First-principles data

r²SCAN+rVV10 predicts that TaWSe₄ (P6̄m2, No. 187) has a heat of formation of -0.75 eV per atom.
PBEsol gives Ba₂PbSnO₆ (P4/mmm, No. 123) a heat of formation of -2.06 eV per atom.
r2SCAN gives Cd₂SeTe (P3m1, No. 156) (remark: doubtful: it includes the strain energy of another functional's geometry) a heat of formation of -0.64 eV per atom.
PBEsol predicts that CdZn₃O₄ (Cm, No. 8) (P1 site ordering, fraction of unlike pairs = 46%) has a heat of formation of -1.35 eV per atom.
r2SCAN gives BiMn₂InO₆ (R3, No. 146) (remark: doubtful: it includes the strain energy of another functional's geometry) a heat of formation of -1.81 eV per atom.
r²SCAN+D3(BJ) predicts that Hf₂SnSe₄Te₂ (P3m1, No. 156) has a heat of formation of -0.99 eV per atom.
SevenNet-0 (machine-learned potential) predicts that pyrochlore lutetium dititanate has a heat of formation of -3.39 eV per atom.
LDA predicts that InN (P-6m2) (started as WC type) has a heat of formation of 0.37 eV per atom. Experiment gives InN (wurtzite, P63mc) a formation enthalpy of -17.6 kJ/mol, or -0.0912 eV/atom (298 K).
rev-vdW-DF2 predicts that P₂SiWO₈ (Pm, No. 6) has a heat of formation of -1.90 eV per atom.
r2SCAN predicts that YSc₂GaN₄ (I4/mmm, No. 139) has a heat of formation of -1.51 eV per atom.
TPSS predicts that Hf₂ZrCN₂ (P3̄m1, No. 164) (remark: doubtful: it includes the strain energy of another functional's geometry) has a heat of formation of -1.65 eV per atom.
PBE+D3(BJ) predicts that NaH₂AlCO₅ (Imma, No. 74) has a heat of formation of -1.85 eV per atom. In experiments on it, the formation enthalpy is -1964 kJ/mol, or -2.0355 eV/atom (dawsonite, 298.15 K).